Calculated properties

[PBEsol + Boltzmann transport] fcc Cu(100) with one adsorbed Ta atom per cell, 102 Å² surface cell (remark: the same calculation in r2SCAN missed its lab check): diffuse scattering fraction 1 - p (0 for specular scattering) = 0.633, (ρ − ρ_bulk)·d per surface of a thick film = 7.26 μΩ cm nm, diffuse scattering cross-section per defect, σ_diff = 64.1 Å², Δ(ρt) relative to the clean surface, per defect per nm² = 7.35 μΩ cm nm
[PBEsol + Boltzmann transport] hcp Ru(10-10) with an ordered adlayer of one H atom per primitive surface cell, cut with its top layer 0.78 Å above the next, primitive surface cell (remark: the same calculation in r2SCAN missed its lab check; the layer's order was imposed; the layer has no moiré or disorder to scatter from): diffuse scattering fraction 1 - p (0 for specular scattering) = 0.344, dρ/d(1/t) per surface in the thick-film limit, averaged over transport directions = 2.34 μΩ cm nm, one surface's contribution to (ρ − ρ0)d in a thick film with current along [12̄10] = 2.58 μΩ cm nm, one surface's contribution to (ρ − ρ0)d in a thick film with current along [0001] = 2.09 μΩ cm nm
[PBEsol + Boltzmann transport] flat, adsorbate-free fcc Ir(111) surface, single primitive cell in the surface plane, no lateral supercell (remark: the same calculation in r2SCAN missed its lab check): diffuse scattering fraction 1 - p (0 for specular scattering) = 0.531, (ρ − ρ_bulk)·d per surface of a thick film = 3.12 μΩ cm nm, surface diffuseness 1 − p of the unrelaxed structure (0 = fully specular) = 0.528, slope of film resistivity versus inverse thickness per surface, thick-film limit, if surface scattering were fully diffuse = 5.88 μΩ cm nm
[LAK + Boltzmann transport] CsCl-type ScAl(110) under a thin melt-quenched SiO2 layer, layer of 40 atoms per nm², mean of 2 samples, 128 Å² surface cell (remark: the same calculation in r2SCAN missed its lab check on pure metals; a learned potential made the layer; the bare face reconstructs in this cell): diffuse scattering fraction 1 - p (0 for specular scattering) = 0.412, dρ/d(1/t) per surface in the thick-film limit, averaged over transport directions = 15.83 μΩ cm nm, one surface's contribution to (ρ − ρ0)d in a thick film with current along [001] = 14.67 μΩ cm nm, one surface's contribution to (ρ − ρ0)d in a thick film with current along [11̄0] = 16.97 μΩ cm nm